Calculated properties

According to HSE06+D3(BJ), Ti substituting for In (site 2 of 2) in In3Te4 [R-3m] (1 in 12) has a density of states within about 0.4 eV of the Fermi level of 0.238 states/eV per atom.

At the HSE level, tetragonal Ir₈Nb [I4/mmm, #139] shows a density of states within about 0.4 eV of the Fermi level of 0.698 states/eV per atom.

At the optB88-vdW level, orthorhombic RuSiTa [Pnma, #62] shows a density of states within about 0.4 eV of the Fermi level of 0.612 states/eV per atom.

According to r2SCAN+rVV10, the neutral Te vacancy (V_Te) (site 4 of 4) in monoclinic ordered Zr₀.₇₅Ti₀.₂₅Te₂ [C2/m, #12] (simulation box of 24 atoms) has a density of states within about 0.4 eV of the Fermi level of 0.467 states/eV per atom.